1. tetragonal InMgY2 (P4/mmm): r²SCAN average net Bader charge per Y atom 1.25 e, average net Bader charge per Mg atom -0.67 e, average net Bader charge per In atom -1.83 e
2. rhombohedral Zn2CuFe (R-3m): r²SCAN average net Bader charge per Fe atom 0.05 e, average net Bader charge per Cu atom -0.12 e, average net Bader charge per Zn atom 0.04 e
3. LiSr2Be(B2O5)(BO3) (P21/c): r²SCAN average net Bader charge per Li atom 0.89 e, average net Bader charge per Sr atom 1.68 e, average net Bader charge per Be atom 1.76 e, average net Bader charge per B atom 2.41 e, average net Bader charge per O atom -1.65 e
4. CeCu2In (Fm-3m): r²SCAN average net Bader charge per Ce atom 1.31 e, average net Bader charge per Cu atom -0.55 e, average net Bader charge per In atom -0.21 e
5. PtAuF6 (C2/c): r²SCAN average net Bader charge per Pt atom 2.03 e, average net Bader charge per Au atom 1.23 e, average net Bader charge per F atom -0.54 e
6. tetragonal Nb3P (P4_2/n): r²SCAN average net Bader charge per Nb atom 0.57 e, average net Bader charge per P atom -1.71 e
7. monoclinic Pd4TiZrHfAs4 (Pm): r²SCAN average net Bader charge per Hf atom 1.80 e, average net Bader charge per Zr atom 1.68 e, average net Bader charge per Ti atom 1.45 e, average net Bader charge per Pd atom -0.45 e, average net Bader charge per As atom -0.78 e
8. orthorhombic Zn4PtBa (Pmma): r²SCAN average net Bader charge per Ba atom 1.20 e, average net Bader charge per Pt atom -1.29 e, average net Bader charge per Zn atom 0.02 e
9. S-phase Al2CuMg: r²SCAN average net Bader charge per Mg atom 1.58 e, average net Bader charge per Cu atom -2.94 e, average net Bader charge per Al atom 0.68 e
10. MnPt6Al5 (C2/m): r²SCAN average net Bader charge per Mn atom 0.93 e, average net Bader charge per Pt atom -1.93 e, average net Bader charge per Al atom 2.13 e
11. monoclinic In3CuMg6 (P2_1/m): r²SCAN average net Bader charge per Mg atom 1.32 e, average net Bader charge per Cu atom -2.65 e, average net Bader charge per In atom -1.76 e
12. triclinic C11H12Cl2 (P-1): r²SCAN+rVV10 average net Bader charge per C atom 0.00 e, average net Bader charge per H atom 0.04 e, average net Bader charge per Cl atom -0.23 e
13. tetragonal OsMoTa6 (I4/mmm): r²SCAN average net Bader charge per Ta atom 0.37 e, average net Bader charge per Mo atom -0.38 e, average net Bader charge per Os atom -1.83 e
14. cubic InHg2Eu (Fm-3m): r²SCAN average net Bader charge per Eu atom 1.32 e, average net Bader charge per Hg atom -0.69 e, average net Bader charge per In atom 0.07 e
15. cubic NiNaH3 (Pm-3m): r²SCAN average net Bader charge per Na atom 0.84 e, average net Bader charge per Ni atom 0.41 e, average net Bader charge per H atom -0.42 e
16. monoclinic PaCe2Rb2Se6 (C2/m): r²SCAN+rVV10 average net Bader charge per Rb atom 0.81 e, average net Bader charge per Ce atom 1.81 e, average net Bader charge per Pa atom 2.12 e, average net Bader charge per Se atom -1.23 e